DFT results

Compound  Case  Method  Remark  ⁶⁷Zn quadrupole coupling constant (C_Q) [MHz]  η (EFG)
amorphous indium gallium zinc oxide with an atomic ratio of In:Ga:Zn = 3:2:1  Zn atom (bonded to 4 O; 3.09 Å from the defect) at an O vacancy (charge +2; the missing O was bonded to 1 In, 1 Ga and 2 Zn; nearest metals Ga at 2.3 Å, Zn at 2.3 Å, Zn at 2.5 Å, In at 2.6 Å and Zn at 3.1 Å)  DFT-r2SCAN  such values missed their lab check; a learned potential made the glass  28.2  0.78